[HSE06] ferroelectric orthorhombic HfO2, H_{i}-La_{Hf} associate, charge -1, spin 1/2, about C1 symmetry, nucleus: O with 4 Hf at 2.10 to 2.29 Å and 1 H at 2.22 Å, 2.22 Å from the atom with the most spin (remark: this charge is never the stable one; the electron may be partly the host's own): a_iso(¹⁷O) = -32.7 MHz, ¹⁷O anisotropic hfi parameter (A∥ − a)/2 = -7.74 MHz, ¹⁷O CQ = -1.37 MHz, nuclear quadrupole coupling asymmetry η = 0.31, ∫(ρ↑ − ρ↓) dV over the atom's Voronoi cell = 0.047 electrons, s-orbital spin population in the atom's PAW sphere = 0.004 electrons
[PBEsol on HSE06 geometries] ordered Hf0.5Zr0.5O2 (#7), point defect Co_{Hf}, polar orthorhombic phase, Hf and Zr in alternate (001) planes, charge +1, spin 1, about C1 symmetry, nucleus: O with 2 Hf at 2.01 to 2.23 Å and 1 Zr at 2.16 Å, 4.01 Å from the atom with the most spin (remark: a lower, rearranged state exists; the ground state is unsure; another electronic state than HSE06's): a_iso(¹⁷O) = -2.45 MHz, ¹⁷O anisotropic hfi parameter (A∥ − a)/2 = -4.57 MHz, ¹⁷O CQ = 1.47 MHz, ∫(ρ↑ − ρ↓) dV over the atom's Voronoi cell = 0.056 electrons